Simulation summary

| Crystal | System | Theory | Remark | Clamped static relative permittivity perpendicular to the c axis | c-axis static dielectric constant, strain-clamped |
|---|---|---|---|---|---|
| (Zn, Si)-codoped w-AlN with Zn on 8.33% and Si on 8.33% of cation sites | (0001)-oriented film at 0% biaxial strain, single Al40Zn4Si4N48 special quasirandom structure | DFT (r2SCAN) | not checked against measurements | 8.16 | 9.57 |